First-principles data

GW (G₀W₀@r²SCAN) predicts that C1 Mg1 N2 (space group R3̄m, #166) has a calculated energy gap of 6.76 eV.
perturbation theory (r²SCAN) predicts that Cd5OS4 (space group I-4) (temperature: 600, bands: hse06, carriers: electrons, doping: 19) has an electronic relative permittivity εel provided to AMSET of 5.7.
r2SCAN meta-GGA predicts that Al1 Au1 In1 (space group P4/nmm, #129) has a B0 of 94 GPa.
DD-r²SCANH with spin-orbit coupling predicts that O4 Sr1 Zn3 (space group Cm, #8) has an Eg^dir − Eg (DD-r2SCANH) of 0.00 eV.